Computed values

Crystal; Symmetry; Method; Cell efficiency under the laser at 405 nm [%]; Fill factor under the laser at 405 nm [%]; Short-circuit current per watt under the laser at 405 nm [mA/W]; Open-circuit voltage under the laser at 405 nm [V]
hexagonal Ga₃AlSe₄; #186; a photovoltaic cell's simulation (drift-diffusion, with HSE06's gap and AMSET on r²SCAN's bands); 31.2; 80; 310; 1.26